At the r2SCAN shifted to the HSE06 gap level, NaLiCO₃ (P-62m, No. 189) shows a direct absorption onset at α = 1 μm⁻¹ of 7.57 eV, a computed absorption edge offset above Eg of 1.26 eV, a direct absorption onset at α = 10 μm⁻¹ of 8.19 eV, an α at 589 nm (direct transitions only) of 0.00 per μm and an ideal solar cell efficiency for a 0.5 μm thick absorber with direct absorption only of 0.0 %. According to r2SCAN shifted to the HSE06 gap, Ag₃BiF₆ (P2₁/c, No. 14) has a direct absorption onset at α = 1 μm⁻¹ of 4.25 eV, a computed absorption edge offset above Eg of 0.32 eV, a direct absorption onset at α = 10 μm⁻¹ of 4.53 eV, an α at 589 nm (direct transitions only) of 0.00 per μm and an ideal solar cell efficiency for a 0.5 μm thick absorber with direct absorption only of 0.0 %. At the r2SCAN+rVV10 shifted to the HSE06 gap level, NH₄AlCl₄ (I4₁/a, No. 88) shows a direct absorption onset at α = 1 μm⁻¹ of 6.86 eV, a computed absorption edge offset above Eg of 0.14 eV, a direct absorption onset at α = 10 μm⁻¹ of 7.76 eV, an α at 589 nm (direct transitions only) of 0.00 per μm and an ideal solar cell efficiency for a 0.5 μm thick absorber with direct absorption only of 0.0 %. According to r2SCAN+rVV10 shifted to the HSE06 gap, C₁₃H₁₁BrO₅ (P-1, No. 2) has a direct absorption onset at α = 1 μm⁻¹ of 3.37 eV, a computed absorption edge offset above Eg of 0.06 eV, a direct absorption onset at α = 10 μm⁻¹ of 3.41 eV, an α at 589 nm (direct transitions only) of 0.00 per μm and an ideal solar cell efficiency for a 0.5 μm thick absorber with direct absorption only of 1.6 %. According to r2SCAN shifted to the HSE06 gap, EuCuF₆ (R-3, No. 148) has a direct absorption onset at α = 1 μm⁻¹ of 3.95 eV, a computed absorption edge offset above Eg of 0.07 eV, a direct absorption onset at α = 10 μm⁻¹ of 4.33 eV, an α at 589 nm (direct transitions only) of 0.00 per μm and an ideal solar cell efficiency for a 0.5 μm thick absorber with direct absorption only of 0.0 %. At the r2SCAN shifted to the HSE06 gap level, Sr₄N₂HBr (R-3m, No. 166) shows a direct absorption onset at α = 1 μm⁻¹ of 2.94 eV, a computed absorption edge offset above Eg of 0.05 eV, a direct absorption onset at α = 10 μm⁻¹ of 3.30 eV, an α at 589 nm (direct transitions only) of 0.00 per μm and an ideal solar cell efficiency for a 0.5 μm thick absorber with direct absorption only of 5.3 %. At the r2SCAN+rVV10 shifted to the HSE06 gap level, Cs₂NdGdS₄ (P-3m1, No. 164) (remark: 4f levels left out) shows a direct absorption onset at α = 1 μm⁻¹ of 3.47 eV, a computed absorption edge offset above Eg of 0.41 eV, a direct absorption onset at α = 10 μm⁻¹ of 3.62 eV, an α at 589 nm (direct transitions only) of 0.00 per μm and an ideal solar cell efficiency for a 0.5 μm thick absorber with direct absorption only of 1.4 %. According to r2SCAN shifted to the HSE06 gap, NdP₅O₁₄ (P2₁/c, No. 14) (remark: 4f levels left out) has a direct absorption onset at α = 1 μm⁻¹ of 8.13 eV, a computed absorption edge offset above Eg of 0.59 eV, a direct absorption onset at α = 10 μm⁻¹ of 8.59 eV, an α at 589 nm (direct transitions only) of 0.00 per μm and an ideal solar cell efficiency for a 0.5 μm thick absorber with direct absorption only of 0.0 %. At the r2SCAN shifted to the HSE06 gap level, Zn3SnS2F6 (P-3m1) shows a direct absorption onset at α = 1 μm⁻¹ of 4.74 eV, a computed absorption edge offset above Eg of 0.20 eV, a direct absorption onset at α = 10 μm⁻¹ of 5.27 eV, an α at 589 nm (direct transitions only) of 0.00 per μm and an ideal solar cell efficiency for a 0.5 μm thick absorber with direct absorption only of 0.0 %. According to r2SCAN+rVV10 shifted to the HSE06 gap, C₁₄H₁₄ClN₃O (P-1, No. 2) has a direct absorption onset at α = 1 μm⁻¹ of 4.61 eV, a computed absorption edge offset above Eg of 0.13 eV, a direct absorption onset at α = 10 μm⁻¹ of 4.72 eV, an α at 589 nm (direct transitions only) of 0.00 per μm and an ideal solar cell efficiency for a 0.5 μm thick absorber with direct absorption only of 0.0 %. At the r2SCAN+rVV10 shifted to the HSE06 gap level, Ba2ZnS3 (Pnma) shows a direct absorption onset at α = 1 μm⁻¹ of 3.33 eV, a computed absorption edge offset above Eg of 0.33 eV, a direct absorption onset at α = 10 μm⁻¹ of 3.99 eV, an α at 589 nm (direct transitions only) of 0.00 per μm and an ideal solar cell efficiency for a 0.5 μm thick absorber with direct absorption only of 1.7 %. At the r2SCAN+U+rVV10 shifted to the HSE06 gap level, Cs₂MnCl₄ (P2₁/m, No. 11) shows a direct absorption onset at α = 1 μm⁻¹ of 5.70 eV, a computed absorption edge offset above Eg of 0.35 eV, a direct absorption onset at α = 10 μm⁻¹ of 6.59 eV, an α at 589 nm (direct transitions only) of 0.00 per μm and an ideal solar cell efficiency for a 0.5 μm thick absorber with direct absorption only of 0.0 %. According to r2SCAN shifted to the HSE06 gap, YSbO₄ (P2₁/c, No. 14) has a direct absorption onset at α = 1 μm⁻¹ of 4.54 eV, a computed absorption edge offset above Eg of 0.18 eV, a direct absorption onset at α = 10 μm⁻¹ of 5.44 eV, an α at 589 nm (direct transitions only) of 0.00 per μm and an ideal solar cell efficiency for a 0.5 μm thick absorber with direct absorption only of 0.0 %. At the r2SCAN shifted to the HSE06 gap level, NaTaO₃ (Cmcm, No. 63) shows a direct absorption onset at α = 1 μm⁻¹ of 4.53 eV, a computed absorption edge offset above Eg of 0.62 eV, a direct absorption onset at α = 10 μm⁻¹ of 4.75 eV, an α at 589 nm (direct transitions only) of 0.00 per μm and an ideal solar cell efficiency for a 0.5 μm thick absorber with direct absorption only of 0.0 %. According to r2SCAN shifted to the HSE06 gap, NaLiBaGeS₄ (I-4, No. 82) has a direct absorption onset at α = 1 μm⁻¹ of 4.23 eV, a computed absorption edge offset above Eg of 0.69 eV, a direct absorption onset at α = 10 μm⁻¹ of 4.61 eV, an α at 589 nm (direct transitions only) of 0.00 per μm and an ideal solar cell efficiency for a 0.5 μm thick absorber with direct absorption only of 0.1 %. According to r2SCAN+rVV10 shifted to the HSE06 gap, C₂H₈AuBrN₄S₂ (C2/c, No. 15) has a direct absorption onset at α = 1 μm⁻¹ of 3.83 eV, a computed absorption edge offset above Eg of 0.00 eV, a direct absorption onset at α = 10 μm⁻¹ of 3.87 eV, an α at 589 nm (direct transitions only) of 0.00 per μm and an ideal solar cell efficiency for a 0.5 μm thick absorber with direct absorption only of 0.2 %. At the r2SCAN+U shifted to the HSE06 gap level, Sr8MgMn6O20 (P1) shows a direct absorption onset at α = 1 μm⁻¹ of 2.84 eV, a computed absorption edge offset above Eg of 0.02 eV, a direct absorption onset at α = 10 μm⁻¹ of 3.52 eV, an α at 589 nm (direct transitions only) of 0.00 per μm and an ideal solar cell efficiency for a 0.5 μm thick absorber with direct absorption only of 5.2 %. According to r2SCAN shifted to the HSE06 gap, TiAs₂O₇ (C2/c, No. 15) has a direct absorption onset at α = 1 μm⁻¹ of 4.89 eV, a computed absorption edge offset above Eg of 0.31 eV, a direct absorption onset at α = 10 μm⁻¹ of 5.10 eV, an α at 589 nm (direct transitions only) of 0.00 per μm and an ideal solar cell efficiency for a 0.5 μm thick absorber with direct absorption only of 0.0 %. At the r2SCAN+rVV10 shifted to the HSE06 gap level, C14H14CoN2O4 (P-1) shows a direct absorption onset at α = 1 μm⁻¹ of 3.03 eV, a computed absorption edge offset above Eg of 0.13 eV, a direct absorption onset at α = 10 μm⁻¹ of 3.11 eV, an α at 589 nm (direct transitions only) of 0.00 per μm and an ideal solar cell efficiency for a 0.5 μm thick absorber with direct absorption only of 4.1 %. According to r2SCAN+rVV10 shifted to the HSE06 gap, GaSI (Pca21) has a direct absorption onset at α = 1 μm⁻¹ of 3.25 eV, a computed absorption edge offset above Eg of 0.03 eV, a direct absorption onset at α = 10 μm⁻¹ of 3.72 eV, an α at 589 nm (direct transitions only) of 0.00 per μm and an ideal solar cell efficiency for a 0.5 μm thick absorber with direct absorption only of 2.5 %. According to r2SCAN+rVV10 shifted to the HSE06 gap, AcTeI (Pmmn, No. 59) has a direct absorption onset at α = 1 μm⁻¹ of 3.31 eV, a computed absorption edge offset above Eg of 0.49 eV, a direct absorption onset at α = 10 μm⁻¹ of 3.40 eV, an α at 589 nm (direct transitions only) of 0.00 per μm and an ideal solar cell efficiency for a 0.5 μm thick absorber with direct absorption only of 2.0 %. At the r2SCAN+rVV10 shifted to the HSE06 gap level, C₁₀H₇ClN₄ (P-1, No. 2) shows a direct absorption onset at α = 1 μm⁻¹ of 3.98 eV, a computed absorption edge offset above Eg of 0.00 eV, a direct absorption onset at α = 10 μm⁻¹ of 4.01 eV, an α at 589 nm (direct transitions only) of 0.00 per μm and an ideal solar cell efficiency for a 0.5 μm thick absorber with direct absorption only of 0.0 %. At the r2SCAN shifted to the HSE06 gap+SOC level, CsRb₂Bi₂Cl₉ (P-3m1, No. 164) shows a direct absorption onset at α = 1 μm⁻¹ of 2.85 eV, a computed absorption edge offset above Eg of 0.16 eV, a direct absorption onset at α = 10 μm⁻¹ of 3.10 eV, an α at 589 nm (direct transitions only) of 0.00 per μm and an ideal solar cell efficiency for a 0.5 μm thick absorber with direct absorption only of 6.0 %. According to r2SCAN shifted to the HSE06 gap, K₃NpO₂F₅ (I4₁/a, No. 88) has a direct absorption onset at α = 1 μm⁻¹ of 5.89 eV, a computed absorption edge offset above Eg of 1.89 eV, a direct absorption onset at α = 10 μm⁻¹ of 5.93 eV, an α at 589 nm (direct transitions only) of 0.00 per μm and an ideal solar cell efficiency for a 0.5 μm thick absorber with direct absorption only of 0.0 %.